DFT results

When bis(cyclopentadienyl)ruthenium adsorbed on (0001) face of beta-Si3N4 carrying 6.0 silicon-hydrogen bonds and 6.0 NH groups per square nanometre (1.50 nm² supercell) is calculated with r2SCAN+rVV10, the minimum distance between hydrogen atoms of the molecule and surface hydrogen atoms is 2.02 Å and the net Bader charge of the adsorbed molecule is 0.00 e.
When H2 adsorbed on amorphous TiO2 with 4.1 OH per nm², carrying the product of Ru(acac)2(CO)2 → Ru(acac)2(CO)* + CO (1.46 nm² supercell) is calculated with r2SCAN+rVV10 (remark: one patch of a glass that a learned potential made), the minimum distance between hydrogen atoms of the molecule and surface hydrogen atoms is 2.25 Å and the net Bader charge of the adsorbed molecule is 0.01 e.
When H2 adsorbed on disordered RuO2 layer on Ru(0001), with 3.8 OH per nm² (a model of ruthenium's native oxide), carrying the product of O-H* + MoO2Br2 → O-MoO2Br* + HBr (1.57 nm² cell) is calculated with r2SCAN+rVV10 (remark: one patch of a glass that a learned potential made), the minimum distance between hydrogen atoms of the molecule and surface hydrogen atoms is 2.07 Å and the net Bader charge of the adsorbed molecule is 0.01 e.